Within MACE-MPA-0 (machine-learned potential), InGaTe [P3m1] (remark: without LO-TO splitting) is found to have a highest optical phonon frequency at Γ of 122 cm^-1.
Within DFT (PBEsol), La$_{5}$Ir$_{2}$Zn$_{5}$ [C2/m] (remark: without LO-TO splitting) is found to have a highest optical phonon frequency at Γ of 212 cm^-1.
Within MACE-MPA-0+D3(BJ) (machine-learned potential), K$_{2}$NaSbO$_{4}$ [I-4] (remark: without LO-TO splitting) is found to have a highest optical phonon frequency at Γ of 715 cm^-1.
Within SevenNet-l3i5 (machine-learned potential), Fe$_{2}$CoPt [I-4m2] (remark: without LO-TO splitting) is found to have a highest optical phonon frequency at Γ of 234 cm^-1.